Calculated properties

## Pt2Ni (I4/mmm, No. 139), (001) face, slab thickness = 16.5 Å
DFT (PBEsol) results
work function Φ: 5.68 eV

## ScRhPtZn (F-43m), (110) surface, 8.8 Å film
DFT-LDA results
work function Φ: 4.54 eV